crystal & space group & system & theory & remark & result \\
\hline
gaseous Fe(dmap)2 & - & dmap: 1-dimethylamino-2-propoxo & r2SCAN-D4//PBE0-D3(BJ) & a ground state's spin is unsure & triplet energy relative to the quintet 5.3 kJ mol⁻¹; energy of the broken-symmetry singlet relative to the quintet 42.5 kJ/mol \\
alpha-quartz SiO2 & - & point defect Pt_i, total spin moment of 0 μB in the +2 charge state and 1 μB in the +1 charge state & HSE & such values missed their lab check & reorganisation energy λ for q = +2, starting at the q = +1 equilibrium geometry 1.39 eV; Huang–Rhys factor for lattice relaxation after the charge-state change +1 → +2, evaluated in charge state +2 55; ħΩ (charge +2, +2/+1 configuration coordinate) 20 meV; reorganisation energy λ for q = +1, starting at the q = +2 equilibrium geometry 1.86 eV; Huang–Rhys factor for lattice relaxation after the charge-state change +2 → +1, evaluated in charge state +1 110; ħΩ (charge +1, +2/+1 configuration coordinate) 15 meV \\
reaction [CoCl(H2O)5]²⁺ ⇌ [CoCl(OH)(H2O)4]⁺ + H⁺ in aqueous solution & - & - & PBE0-D3(BJ)/SMD//B3LYP-D4 with no outer waters and a literature proton hydration energy & the same calculation in ωB97M-V/SMD missed its lab check; the method's mean absolute error on like measurements is 4.1 log units; a closed shell was kept, though an open one is lower; a species may have a lower form & pKa (25 °C) -1.2 \\
HCl on 1 ML H-capped Ge(110) (one H atop each top Ge) & - & molecular adsorbate, areal density 0.74 nm⁻² & rev-vdW-DF2//r2SCAN+rVV10 & not checked against measurements & Ead (negative values indicate attraction to the surface) -0.15 eV \\
beta-Si3N4 & No. 176 & point defect Si_i, total spin moment of 1 μB in the -1 charge state and 0 μB in the -2 charge state & DD-r2SCAN & such values missed their lab check & emission FWHM at 0 K for electron capture in charge state -1 0.42 eV; full width at half maximum of the emission band at 0 K for hole capture at charge -2 0.55 eV \\
ThCr2Si2-type LaPd2As2 & - & r2SCAN-relaxed structure & r2SCAN+SOC & - & average Fermi velocity 6.53 ×10⁵ m/s \\
gaseous CH2OH⁻ & - & anion of: hydroxymethyl radical & ωB97M-V//ωB97X-D3(BJ) & the ion is at best metastable & multiplicity of the most stable spin state 1 \\
isolated C⁰–Lu⁰ atom pair & - & lowest unrestricted SCF solution located & scalar-relativistic ωB97M-V & unlike r2SCAN's & N↑ − N↓ at 0.25 Å separation 3 \\
CHCHCHCCH* → CHCHCHC* + CH* step on the Ni/Si-terminated NiSi(010) slab (bulk axes ordered b < a < c) & - & - & rev-vdW-DF2 & this method missed its lab check; the surface itself rearranges & forward activation barrier from the adsorbed reactant 1.32 eV \\
bimolecular surface reaction of Al(CH3)2 and RuCl2(CO)3 adsorbates to Al(CH3)2Cl and RuCl(CO)3 adsorbates on the (0001) face of ruthenium & - & - & rev-vdW-DF2 & this method missed its lab check; only an estimate, as no saddle converged & energy barrier measured from the isolated adsorbed reactants 0.17 eV \\
bond scission of adsorbed Al(CH3)2Cl that gives Al(CH3)2* and Cl* on rhodium (211) & - & - & r2SCAN+rVV10//rev-vdW-DF2 & the same calculation in rev-vdW-DF2 missed its lab check; it probably has a faster way to split; the slab's lower magnetic state isn't used & forward activation barrier from the adsorbed reactant 0.06 eV; TS energy vs. gas-phase reactant -2.82 eV \\
a-Al2O3 on a-InGaZnO4 & - & O atom (bonded to 1 Ga at 1.97 Å, 1 Zn at 2.09 Å and 2 In at 2.11 to 2.45 Å; 1.2 Å from the defect's centre; 6.8 Å into the amorphous InGaZnO4 from the interface) at an O vacancy (charge +2; 6.4 Å into the amorphous InGaZnO4 from the interface) in a stack & HSE & one small model of the interface; includes a wider rearrangement of the stack; atoms move off their sites; the defect has rebonded away from its first site & net charge on O from ground-state IAO population analysis -0.90 e \\
zinc-blende SiGe & - & point defect C_i, an ordered alloy, charge +1, spin 1/2, about C2v symmetry, nucleus: Si with 4 Ge at 2.39 to 2.40 Å, 9.17 Å from the atom with the most spin, mean of 4 alike & DD-PBE0 on HSE06 geometries & sensitive to the k-mesh & net unpaired spin inside the atomic Voronoi polyhedron 0.004 electrons \\
NiCl2(10-14) & - & reaction Ni(CH3)* + Cl* → Ni vacancy + NiCl(CH3)(g) at a top Ni atom (originally bonded to 5 Cl), 1.44 nm² cell & RPBE//r2SCAN+rVV10 & not checked against measurements; another spin state is close in energy; its electronic state is in doubt & desorption energy of the volatile etch product 0.82 eV \\
α-SnO & - & point defect N_O, charge -1, atom: Sn with 1 N at 2.17 Å and 3 O at 2.27 to 2.28 Å, 2.2 Å from the defect & r²SCAN & - & ground-state Bader charge of Sn 1.25 e; Bader charge difference Δq of Sn (defective minus pristine crystal) -0.07 e \\
a-InGaO (In:Ga = 1:1) & - & O atom (bonded to 2 In and 2 Ga; 3.25 Å from the defect) at an O vacancy holding two H (charge +2; as one H on metal and a hydroxyl; the missing O was bonded to 1 In and 2 Ga; nearest metals In at 2.0 Å, Ga at 2.2 Å, Ga at 2.2 Å, Ga at 3.2 Å and In at 3.3 Å) & r²SCAN & such values missed their lab check; a learned potential made the glass; the structure isn't a minimum in HSE06 & nuclear quadrupole coupling constant C_Q of ¹⁷O -1.84 MHz; electric field gradient asymmetry parameter 0.79 \\